First-principles data

Compound & Case & Theory & Remark & E$_a$,rev (from separately adsorbed products) [eV] & ΔE$_a$,app (covered − clean), with gas-phase reference states [eV] \\
\hline
HCOOH* → CHOH* + O* on Mo(110) with 6.2 × 10¹⁴ O atoms/cm² present beforehand & A = 1.12 nm² & rev-vdW-DF2 & this method missed its lab check on clean surfaces' barriers; the barrier may be too high, as the path starts above the reactants' lowest state & 1.43 & 0.46 \\